1. hafnium oxide (No. 12): r2SCAN meta-GGA density 8.138 g cm⁻³, nearest-neighbor distance averaged over all atoms 1.984 Å, unit cell dimension a 13.08 Å, b-axis lattice constant 3.950 Å, cell length c 6.961 Å, conventional-cell β 107.1 deg [experiment: HfO2 (phase not stated): density 10.2 g/cm³]
2. C1 Hf1 Si1 Sn1 (No. 156): DFT (PBE) density 7.663 g cm⁻³, nearest-neighbor distance averaged over all atoms 2.278 Å, unit cell dimension a 3.258 Å, cell length c 15.90 Å, average Hf-site bond length (first coordination sphere) 2.784 Å